lanthanum orthoarsenate (LaAsO₄) (#141), (001) in-plane biaxial strain of -2% by DFT (PBEsol) → cell volume per atom 15 Å^3/atom
AlGaCu₂Se₄ (#5) by PET-OMat-S (machine-learned potential) → energy per atom referenced to the I-42m atomic arrangement -7.216 meV/atom
PbHgS2 (C2/m) by r2SCAN meta-GGA → cell volume per atom 24 Å^3/atom
A15 triniobium aluminide, under 4.5 GPa pressure by MS1 → density of states N(E) averaged over approximately EF ± 0.2 eV 1.435 states/eV per atom
Sn2H2Cl4 (P21/c) by r2SCAN+D3(BJ) → mass per unit volume 3.137 g/cm^3, mean NN distance 2.021 Å, length of lattice vector a 7.566 Å, b-axis lattice constant 6.233 Å, lattice parameter c 8.937 Å, β (conventional cell) 106.7 °
Sc₂GaN₃ (#63), (100) in-plane biaxial strain of +3% by r2SCAN meta-GGA → strain energy Es 17.76 meV/atom, average in-plane stress (tensile positive) 7.643 GPa
Pb4S3Se (Amm2) by LMBJ → conduction-band effective mass 0.28 m0
Ga₅N₂P₂Sb (#119) by mBEEF (remark: doubtful: it includes the strain energy of another functional's geometry) → formation energy -0.1 eV atom⁻¹
β-manganese(II) pyrovanadate, -2.4% (001) biaxial strain, out-of-plane dimension fixed by HSE06 hybrid DFT → min. optical phonon freq. at Γ (imag. as negative) 54.81 cm^-1
SbGaO2Se (P4mm), +1.5% biaxial strain in the (001) plane, other dimensions held by HSE06+BSE → median optical excitation energy 4.538 eV
CrYB₄ (#65) by r2SCAN meta-GGA → formation energy -0.7 eV atom⁻¹
CdK₂Cl₄ (#12) by DFT (PBEsol) → calculated minimum direct band gap 3.833 eV
AgSeO₃ (#12) by r2SCAN+D3(BJ) → calculated Eg 0.0 eV
Ni2Fe3Co2 (Imm2) by HSE06 hybrid DFT → calculated Eg 0.0 eV
AlScZnSeTe₃ (#1) by DFT (PBEsol) → mass per unit volume 4.728 g/cm^3, mean NN distance 2.540 Å, length of lattice vector a 5.831 Å, b-axis lattice constant 5.883 Å, lattice parameter c 7.369 Å, ⟨d⟩ from the Sc site to its 4 NNs 2.729 Å
PbGeP2 (I-42d), on the lattice of CdGeP2 by optB88-vdW → density of states N(E) averaged over approximately EF ± 0.2 eV 0.323 states/eV per atom